First-principles data

crystal	symmetry	system	functional	nearest-neighbour N–Al distance, charge state 0 [Å]	nitrogen displacement from the lattice site in the 0 charge state [Å]
Al8SbAs7	F-43m	N atom occupying a Sb lattice site, alloy with an ordered atomic arrangement	DD-RSH-CAM	2.01	0.00